First-principles data

* Cd2Zn2S3Se (R3m), neutral vacancy on the Cd sublattice (V_Cd) (site 1 of 2), 32-atom supercell: PBEsol (remark: doubtful: the moment doesn't fit the electron count, so bands are partly filled on this k-mesh) net spin moment of the cell 1.382 μB, largest spin moment on one atom 0.165 μB
* AuIn (001) surface (Cmcm), 8.5 Å slab: r2SCAN mean distance to the nearest neighbour 2.803 Å, distance between the film's outermost nuclei 6.480 Å, shortest distance between two atoms 2.794 Å
* NbRu2Ni (P4/mmm), substitutional Ti on the Nb site (Ti_Nb), 1 of 8 replaced: r2SCAN lattice constant a 3.829 Å, lattice constant c 3.718 Å, mean distance from the doped site to its 12 nearest neighbours 2.665 Å, change in volume per atom -0.492 %
* BaPd2Ag4 (I4/mmm): HSE06 density of states within about 0.4 eV of the Fermi level 0.238 states/eV per atom
* Tl2Pd3Se4 (001) surface (Fmmm), 12.0 Å slab: HSEsol computed band gap 1.15 eV
* Hf3VSe6Te2 (Pm), 2D sheet, 2-layer: TASK magnetic moment 0.11 μB/atom
* Ti2RuRh (110) surface (Fm-3m), 8.6 Å slab: r2SCAN work function 4.48 eV
* Ru3CuAl8 (C2/m): PBEsol density of states within about 0.4 eV of the Fermi level 0.258 states/eV per atom
* ZnTe (010) surface (Pmmn), 19.8 Å slab: HSE06 mean distance to the nearest neighbour 2.639 Å, distance between the film's outermost nuclei 17.88 Å, shortest distance between two atoms 2.602 Å
* Ti2Hf2MoC5 (R-3m), neutral vacancy on the Hf sublattice (V_Hf), 40-atom simulation cell, with respect to the elemental phases: r2SCAN formation energy 7.47 eV
* Zr3Co2PtAl3 (10-10) surface (P-62m), 6.0 Å slab: MACE-MPA-0 (machine-learned potential) surface energy 2.00 J/m2
* La5GaSe4 (I4/m): PBEsol lattice constant a 9.599 Å, lattice constant c 6.040 Å, density 6.445 g/cm³, mean distance to the nearest neighbour 3.020 Å, mean distance from La to its 6 nearest neighbours 3.030 Å
* At (Cmce), 2D sheet, 3-layer: MGGAC ionization potential 6.08 eV
* WAlO4 (C2/m), substitutional Sn on the Al site (Sn_Al), 1 of 8 replaced: LDA (remark: doubtful: the cells may differ in a second way, such as a distortion that only some of them made, so their differences needn't come from the stated change) computed widest gap near the Fermi level 1.012 eV, computed gap between filled and empty levels 0.000 eV
* LaPd2GeSb (110) surface (P4/nmm), 4.5 Å slab: PBEsol work function 4.23 eV
* Mn3Sn, (10-10) film, about 9 Å thick, with Ge for the outermost Sn: HSE06 computed band gap 0.00 eV